Calculated properties

## YAgSe2 in P-3m1, trigonal
r2SCAN results
formation energy from the elements: -1.4 eV atom⁻¹

## Sc3RbCu2O6 in C2/m, monoclinic
HSE06 results
formation energy from the elements: -2.5 eV atom⁻¹

## IrAsTe in Pmn2_1, orthorhombic
LAK results
remark: doubtful: it includes the strain energy of another functional's geometry
formation energy from the elements: -0.5 eV atom⁻¹

## CaWF6 in P312, trigonal
r²SCAN+SOC results
formation energy from the elements: -3.1 eV atom⁻¹

## AgAuTe2 in C2/m, monoclinic
HSE06 results
remark: doubtful: it includes the strain energy of another functional's geometry
formation energy from the elements: -0.1 eV atom⁻¹

## LaVO4 in I4_1/a, tetragonal, I41/a starting geometry
BEEF-vdW results
formation energy from the elements: -3.1 eV atom⁻¹

## MnGa2O4 in I-4, tetragonal
PBEsol results
formation energy from the elements: -1.7 eV atom⁻¹

## Gd2B in R-3m, rhombohedral
PET-OMat-S (machine-learned potential) results
formation energy from the elements: 0.0 eV atom⁻¹

## Ti2GeO6 in P-31m, trigonal
r2SCAN results
formation energy from the elements: -2.7 eV atom⁻¹

## Ta2NbV2 in Amm2, orthorhombic
PET-MAD-S 1.6 (machine-learned potential) results
formation energy from the elements: 0.0 eV atom⁻¹

## Ba2AuAl7 in P-4m2, tetragonal
SCAN results
formation energy from the elements: -0.4 eV atom⁻¹

## Ag2TiSe3 in Imm2, orthorhombic
optB88-vdW results
formation energy from the elements: -0.5 eV atom⁻¹